[RPBE] Zn cluster with 6 atoms on θ-TaN(0001), the next N sites being fully occupied by NH, lowest-energy isomer identified, without surface reaction (remark: the same calculation in r2SCAN+rVV10 missed its lab check; a larger cell may hold a lower, longer shape; an idealized termination): detachment energy of one atom to an isolated adatom = 0.11 eV
[PBEsol] Mo_5/GaN(10-10) (clean surface), lowest-energy isomer identified, without surface reaction (remark: the same calculation in r2SCAN+rVV10 missed its lab check; the intact adatom is only metastable; rests on an intact structure that is metastable against reacting with the surface): detachment energy of one atom to an isolated adatom = 2.25 eV
[r2SCAN+rVV10] 5-atom Re cluster on CH3-covered Si(111) with full coverage of one CH3 on each top-layer Si atom, lowest-energy isomer identified, without surface reaction (remark: this method missed its lab check; may include a change of the surface itself; rests on an intact structure that is metastable against reacting with the surface): detachment energy of one atom to an isolated adatom = 4.85 eV
[PBEsol] a 6-atom Au cluster on monolayer MoSe2, lowest form found, unreacted with the surface (remark: the same calculation in r2SCAN+rVV10 missed its lab check; the program warned about an electronic state): detachment energy of one atom to an isolated adatom = 2.27 eV
[r2SCAN+rVV10] a 6-atom Nb cluster on bare CoSi2(111), ending in a Si-Co-Si trilayer, lowest form found, unreacted with the surface (remark: this method missed its lab check; a larger cell may hold a lower, longer shape; rests on an intact structure that is metastable against reacting with the surface): detachment energy of one atom to an isolated adatom = -1.00 eV, E_frag (4 + 2 atoms, fragments adsorbed) = 0.07 eV, E_frag (3 + 3 atoms, fragments adsorbed) = -1.29 eV
[PBEsol] 5-atom Mn cluster on the β-Si3N4(10-10) surface terminated by 4.5 NH2 and 4.5 NH per nm², lowest-energy isomer identified, without surface reaction (remark: the same calculation in r2SCAN+rVV10 missed its lab check; may include a change of the surface itself): detachment energy of one atom to an isolated adatom = 2.08 eV
[PBEsol] Mg5 cluster on Ta(110), lowest-energy isomer identified, without surface reaction (remark: the same calculation in r2SCAN+rVV10 missed its lab check; a larger cell may hold a lower, longer shape): detachment energy of one atom to an isolated adatom = 0.07 eV
[PBEsol] a 3-atom Mo cluster on monolayer MoTe2, lowest form found, unreacted with the surface (remark: the same calculation in r2SCAN+rVV10 missed its lab check; an atom lies within the surface; includes the cost of raising sunken adatoms to the surface; rests on an intact structure that is metastable against reacting with the surface; the flat form isn't level): detachment energy of one atom to an isolated adatom = 0.39 eV